First-principles data

Compound  Space group  System  Method  Remark  Result
orthorhombic Cd₄OS₃  #31  -  QSGW  -  lowest direct quasiparticle bandgap at the QSGW level 2.64 eV
Sc4AsS3  I4/mmm  (100) surface  r²SCAN  on (100), next to Sc  final-state energy for NH₃ dissociation onto adjacent sites (r2SCAN) 0.12 eV
monoclinic niobium gallium bismuth phosphide (NbGa₁₅Bi₈P₈)  #5  -  r2SCAN+rVV10  -  ΔH_f -0.1 eV/atom
sulvanite Cu3NbSe4  P-43m  (111) surface  r²SCAN  may be polar  specific surface energy 0.7 J/m²
scheelite-type erbium orthovanadate  -  -  the study of doping limits (r2SCAN, against HSE06's band edges)  -  depth of the n-type pinning level below the bottom of the conduction band -0.31 eV; lowest Fermi level attainable by p-type doping, referenced to the VBM 1.23 eV
cubic tantalum nickel nitride (Ta₄Ni₂N)  #227  -  r²SCAN  -  calculated E_gap 0.0 eV
Eu7Er8YTe16  R-3m  -  r2SCAN+rVV10  -  ΔH_f -1.7 eV/atom
monoclinic potassium strontium bromide (K₂Sr₃Br₈)  #5  -  r²SCAN  -  incompressibility 14 GPa
monoclinic La-Pd-Al compound La₃Pd₄Al₇  #12  -  r2SCAN+rVV10  -  volumetric mass density 6.23 g/cm^3; decomposition energy ΔE_d (compound minus competing phases) 49 meV per atom; atomization energy per atom 4.82 eV/atom; DOS(E_F) 0.44 per eV per atom
NiAs-type manganese antimonide(112̄0) surface  -  -  r²SCAN  -  workfunction 4.5 eV
BiSe2  C2/m  -  HSE  -  calculated minimum direct band gap 1.32 eV
InAl15As16S48  Cm  -  HSE  -  calculated E_gap 1.8 eV
cubic NiSi₂ (nickel disilicide)  #225  -  r²SCAN  -  incompressibility 163 GPa
Mg3TiIn8Sn4As16  I-4m2  -  r2SCAN+rVV10  -  ΔH_f -0.4 eV/atom
Mn3Fe  Pmmm  (110) surface  r²SCAN  on (110), next to Fe and Mn  r2SCAN activation energy for dissociation of adsorbed CO 1.00 eV; r2SCAN saddle-point energy for CO dissociation -0.59 eV; final-state energy for CO dissociation onto adjacent sites (r2SCAN) -1.86 eV
rock-salt TaC  Fm-3m  (100) surface  RPBE  -  RPBE-calculated hydrogen adsorption energy ΔE_H* 0.13 eV; ΔE_ads(OH) at the RPBE level -0.692 eV; RPBE adsorption energy difference ΔE_H − ΔE_OH 0.83 eV